Simulation summary

a-W5Si3, rapidly cooled from the liquid state by PBEsol (remark: a learned potential made the glass) -> smallest distance between two silicon atoms 2.28 Å, min. Si-to-W NN distance 2.35 Å, smallest distance between two tungsten atoms 2.46 Å
Ni2Si (Pnma), random vacancies on the Ni sublattice, defect-to-lattice-site ratio 6.2:100, corresponding to 9% of the nickel positions by PBEsol -> closest Si···Si contact 2.76 Å, smallest separation between any silicon atom and its nearest nickel neighbour 2.21 Å, closest Ni···Ni contact 2.42 Å
Ti (P63/mmc), randomly placed Si atoms on Ti sites, 6.2 per 100 lattice sites by PBEsol -> closest Si···Si contact 2.91 Å, smallest separation between any silicon atom and its nearest titanium neighbour 2.59 Å, closest Ti···Ti contact 2.66 Å
ScSi (Cmcm), randomly placed Sc atoms on Si sites, 6.2 per 100 lattice sites, or 12% of the Si sites by PBEsol -> closest Si···Si contact 2.35 Å, smallest separation between any silicon atom and its nearest scandium neighbour 2.55 Å, closest Sc···Sc contact 2.59 Å
Ru (P63/mmc), randomly distributed Si_Ru substitutional defects, 12.0 defects per 100 lattice sites by PBEsol -> closest Si···Si contact 2.67 Å, smallest separation between any silicon atom and its nearest ruthenium neighbour 2.36 Å, closest Ru···Ru contact 2.54 Å
Ta2Si (I4/mcm), random vacancies on the Si sublattice, defect-to-lattice-site ratio 6.2:100, corresponding to 19% of the silicon positions by PBEsol -> closest Si···Si contact 2.44 Å, smallest separation between any silicon atom and its nearest tantalum neighbour 2.53 Å, closest Ta···Ta contact 2.69 Å
Ta2N (P-3m1), randomly distributed Si_Ta substitutional defects, defect-to-lattice-site ratio 12.1:100, corresponding to 18% of the tantalum positions by PBEsol (remark: the lattice partly rebuilt itself on relaxing; a cell changed shape, which a film might not allow) -> closest Si···Si contact 2.34 Å, smallest separation between any silicon atom and its nearest nitrogen neighbour 1.71 Å, smallest separation between any silicon atom and its nearest tantalum neighbour 2.44 Å, closest N···N contact 2.59 Å, smallest separation between any nitrogen atom and its nearest tantalum neighbour 2.01 Å, closest Ta···Ta contact 2.73 Å
Pd2Si (P-62m), atomic site-swapping disorder, S_LRO = 0.90, versus 1 for the ordered crystal and 0 for random site occupancy by PBEsol (remark: a cell changed shape, which a film might not allow) -> closest Si···Si contact 2.48 Å, smallest separation between any silicon atom and its nearest palladium neighbour 2.30 Å, closest Pd···Pd contact 2.56 Å
HfN (Fm-3m), randomly distributed Si_Hf substitutional defects, defect-to-lattice-site ratio 12.0:100, corresponding to 24% of the hafnium positions by PBEsol (remark: the lattice partly rebuilt itself on relaxing; not fully relaxed) -> closest Si···Si contact 2.29 Å, smallest separation between any silicon atom and its nearest hafnium neighbour 2.58 Å, smallest separation between any silicon atom and its nearest nitrogen neighbour 1.67 Å, closest Hf···Hf contact 2.88 Å, smallest separation between any hafnium atom and its nearest nitrogen neighbour 2.00 Å, closest N···N contact 2.43 Å
RhSi (P213), randomly placed Si vacancies, 6.2 per 100 lattice sites, or 12% of the Si sites by PBEsol -> closest Si···Si contact 2.73 Å, smallest separation between any silicon atom and its nearest rhodium neighbour 2.36 Å, closest Rh···Rh contact 2.70 Å
ZrSi (Cmcm), randomly placed Si vacancies, 6.2 per 100 lattice sites, or 12% of the Si sites by PBEsol -> closest Si···Si contact 2.39 Å, smallest separation between any silicon atom and its nearest zirconium neighbour 2.67 Å, closest Zr···Zr contact 3.21 Å
CaSi (Cmcm), random vacancies on the Si sublattice, defect-to-lattice-site ratio 6.2:100, corresponding to 12% of the silicon positions by PBEsol -> closest Si···Si contact 2.38 Å, smallest separation between any silicon atom and its nearest calcium neighbour 2.91 Å, closest Ca···Ca contact 3.42 Å
Cu (Fm-3m), randomly placed Si atoms on Cu sites, 12.0 per 100 lattice sites by PBEsol -> closest Si···Si contact 2.57 Å, smallest separation between any silicon atom and its nearest copper neighbour 2.39 Å, closest Cu···Cu contact 2.47 Å
a-Pt2Si, rapidly cooled from the liquid state by PBEsol (remark: even the perfect host changes shape in PBEsol, so it may not keep this structure; a learned potential made the glass) -> smallest distance between two silicon atoms 2.70 Å, min. Si-to-Pt NN distance 2.30 Å, smallest distance between two platinum atoms 2.62 Å
W2N (I41/amd), randomly distributed Si_W substitutional defects, defect-to-lattice-site ratio 6.2:100, corresponding to 9% of the tungsten positions by PBEsol (remark: many defects may have changed form on relaxing) -> closest Si···Si contact 2.31 Å, smallest separation between any silicon atom and its nearest nitrogen neighbour 1.75 Å, smallest separation between any silicon atom and its nearest tungsten neighbour 2.41 Å, closest N···N contact 2.43 Å, smallest separation between any nitrogen atom and its nearest tungsten neighbour 2.02 Å, closest W···W contact 2.60 Å
amorphous TiSi, melt-quenched by PBEsol (remark: a learned potential made the glass) -> smallest distance between two silicon atoms 2.27 Å, min. Si-to-Ti NN distance 2.36 Å, smallest distance between two titanium atoms 2.56 Å